Computed values

Task: estimate the AM05 result for orthorhombic Rh₂SrBa₃H₁₀ (#25) (remark: doubtful: it includes the strain energy of another functional's geometry).
Answer: energy of formation -0.63 eV/atom

Q: What does DFT-r2SCAN give for monoclinic SnPbLi₂S₂Se₂ (#3)?
A: The energy of formation is -0.92 eV/atom.